crystal, system, theory, remark, "highest harmonic wavenumber of the defect's atoms, with the host held [cm-1]", Bader charge of that F [e]
interstitial F in amorphous Ga-Zn oxide (Ga:Zn = 1:2), "charge -1, as a fluoride ion, with F bonded to Zn at 1.91 Å, Zn at 2.11 Å, Zn at 2.32 Å", r2SCAN, a learned potential made the glass, 444, -0.80